Simulation summary

Calculations on Gd2Zn2In (P4/mbm) with DFT (PBEsol) yield a lowest zone-centre optic mode frequency (negative when imaginary) of 58.90 cm⁻¹.
With Hartree-Fock, we obtain for InB3AsSb3 (Amm2) (remark: doubtful) a threshold energy for strong absorption (10 per micrometer) of 7.069 eV, a power reflection coefficient at 589 nm of 17.33 %, a n at 589 nm of 2.426, an optical constant k at λ = 589 nm of 0.000, a n at 193 nm of 3.081 and an optical constant k at λ = 193 nm of 0.060.
Calculations on FeSi-type ruthenium monosilicide (under uniaxial strain of +2.4% in the [110] direction) with PET-OMAD-S (machine-learned potential) yield a volume of 13.0 A^3/atom.
With DFT (PBEsol), we obtain for SrRh2Se6 (P-31m) a lowest zone-centre optic mode frequency (negative when imaginary) of -50.40 cm⁻¹.
Calculations on Co3Ni4 (I4/mmm) (at 4 GPa) with DFT (PBEsol) yield a change in cell volume of -1.626 %.
With DFT (PBEsol), we obtain for Hf4Co3Au (Pm) (in the Hf4Pt3Au lattice) a density of states within about 0.2 eV of the Fermi energy of 0.838 states/eV per atom.
Calculations on Fr3RbBrCl3 (Amm2) with PET-MAD-S 1.6 (machine-learned potential) yield a volume of 44.6 A^3/atom.
With HISS, we obtain for MnCo3Pd (Imm2) (remark: doubtful: the result may owe much to the strain of another method's geometry) a magnetic moment per atom of 1.98 μ_B/atom.
Calculations on HfRuGe (P-62m) with HSEsol yield a density of states within about 0.2 eV of the Fermi energy of 0.286 states/eV per atom.
Calculations on HfZrNb2N4 (P3m1) (in the HfZrRu2N4 lattice) with PBEsol+DMFT yield a largest screened d-shell local moment in the paramagnetic phase of 0.100 μ_B, a largest instantaneous d-shell moment m_inst of 1.673 μ_B and a quasi-particle mass in units of the bare band mass of 1.062.
Calculations on Mo2InGaO8 (Imm2) (shear strain of +4.5% between the [001] and [010] directions) with MS-B86bl yield a magnetic moment per atom of 0.17 μ_B/atom.
Calculations on HfCrN (P4/nmm) with PET-OMat-S (machine-learned potential) yield a formation energy per atom of -1.15 eV/atom.